Hf on Mo's site beside an adatom of H in free-standing monolayer 2H-MoSe2 was studied in r2SCAN+rVV10 (remark: the same atoms are lower as another defect; such values missed their lab check), where its (-/0) CTL above the VBM equals 0.57 eV, its (-/0) CTL below the CBM equals 1.00 eV and its (0/-1) charge transition level relative to the vacuum level equals -5.01 eV.
Within RPBE, diffusion of the interstitial O along the coincidence interface of Al-terminated θ-CuAl2(001) with Ta-terminated WC-type TaN(0001) (matched at 3:15 surface cells, rotated by 15°, TaN strained by 0.1% and -3.7%) (remark: the same calculation in r2SCAN missed its lab check; an idealized interface) is found to have a defect segregation energy with respect to bulk CuAl₂ (negative = bound) of -0.75 eV.
hydrogen interstitial defect in amorphous In-Sn-Zn oxide of metal composition In:Sn:Zn = 4:1:1 (18 sampled sites that can trap electrons, Fermi level at the conduction band minimum) was studied in HISS (remark: a learned potential made the glass; not checked against measurements), where its fraction of sites where charge state +1 has the lowest formation energy equals 100 %.
Within HSE06 on r2SCAN+rVV10 geometries, Pca21-phase Hf₀.₅Zr₀.₅O₂ with magnesium on 3.12% of its cation sites, 1.56% of its O sites vacant to compensate and a further 1.56% vacant without compensation (stress-free, one quasi-random Zr16Hf15MgO62 cell, uniform polarization reversal with the polar and spacer layers swapping roles) is found to have a theoretical E_gap (at the transition state) of 2.21 eV.
the reaction Ru(acac)2(CO)₂* → Ru(CH₃C(O)CHC(CH₂)O)(acac)(CO)₂* + H* on Ru(101̄5) precovered with 5.9 CO per nm² (1.69 nm² cell, acac: acetylacetonate) was studied in r2SCAN+rVV10//rev-vdW-DF2 (remark: the same calculation in rev-vdW-DF2 missed its lab check on clean surfaces' barriers; any barrier to entering the layer is left out), where its ETS − E(gas-phase reactant) equals -3.09 eV.
Within r2SCAN with HSE06 band edges + a hydrogenic model with r2SCAN's band mass, interstitial Ag in zinc-blende ZnSe (F-43m) (remark: a lower state may be missing; less sure for a partly filled d or f shell; the host's gap may be too narrow) is found to have a (0/+) CTL above the VBM of 2.40 eV and a (0/+) CTL below the CBM of 0.02 eV.
A neutral In atom on Si's site in bare Si(001)-(2×1) surface, biaxial strain −3.0% (2.22 nm² cell) was studied in HSE06-D3(BJ)//r2SCAN+rVV10 (remark: r2SCAN+rVV10 missed its lab check; its electronic state is in doubt; may include the trapping of the dopant's carrier), where its layer-9-to-top-layer segregation energy, negative values favour segregation equals -1.56 eV, its E(layer 2) − E(layer 9) equals -0.96 eV, its energy of the atom in the third layer between the dimer rows relative to the ninth layer equals -0.52 eV, its segregation energy from layer 9 to layer 3 (beneath a dimer row), negative if favorable equals -0.89 eV, its E(layer 4, between dimer rows) − E(layer 9) equals -0.40 eV and its E_seg, 9th → 6th layer (negative if favorable) equals -0.08 eV.
Within LC-ωPBE-D3(BJ)/SMD//B3LYP-D4, the aqueous cleavage of the Ga-Sb bond of GaCl2(H2O)-SbH2 (a cluster model of GaSb) by OH⁻ (3 further explicit waters, etchant at 1 mol/L, hydrolysis) (remark: this method missed its lab check; the change with temperature is unreliable; the metal has fewer neighbors than in many solids, so may react far more easily than its film; the metal may hold too few waters; ωB97M-V's barriers on metals are below measured ones) is found to have a log10 of the per-bond transition state theory rate in s⁻¹ at 80 °C in 1 M etchant of -2.6.